compound & case & theory & remark & result \\
\hline
otherwise H-covered Ge(001)-2×1 & reaction C2H4(g) → C2H4* (addition to dangling bonds; one C atom bonds to each site) at the two atoms of one dimer (bare Ge and bare Ge), 2.56 nm² cell & r²SCAN+rVV10 & this method missed its lab check on barriers & activation barrier (from the adsorbed state) 0.27 eV; transition-state energy (relative to the separated reactants) -0.41 eV; reverse barrier 1.14 eV \\
H-covered Si(110) & reaction SiHSiH3(g) + H* → SiH2(SiH3)* (insertion in a surface bond) at a surface Si atom, 1.25 nm² cell & r²SCAN+rVV10 & not checked against measurements; no saddle was found & activation barrier (from the start of the path) 0.00 eV \\
otherwise H-covered Si(110) & reaction F* + H* → HF(g) (recombinative desorption) at two bonded surface atoms (Si-F and Ge-H), 1.25 nm² cell & HSE06-D3(BJ)//r²SCAN+rVV10 with a ωB97M-V cluster correction & r2SCAN+rVV10 missed its lab check on barriers & activation barrier 2.92 eV; reverse barrier (from the adsorbed products) 0.29 eV; overall barrier (largest rise from any state to a later one, desorption included) 2.92 eV \\
alpha-cristobalite SiO2 (101) surface, single silanol coverage 4.9 /nm² & reaction O-H* + PO(OMe)3 → O-PO(OMe)2* + MeOH (first ligand exchange), periodic surface cell, 1.63 nm² & ωB97M-V//r²SCAN+rVV10 with a CCSD(T) cluster correction & r2SCAN+rVV10 missed its lab check on barriers & activation barrier (from the adsorbed state) 2.08 eV; transition-state energy (relative to the separated reactants) 0.89 eV; reverse barrier (from the adsorbed products) 2.00 eV \\